Calculated properties

Compound	Symmetry	Theory	Result
CsMn2F6	Imma	r2SCAN+U	mass density 3.97 g/cm^3; E_compound − E_competing phases 0 meV/atom
Tl₅ScO₄	P2₁/m	r2SCAN+rVV10	mass density 9.40 g/cm^3; atomization energy per atom 4.19 eV per atom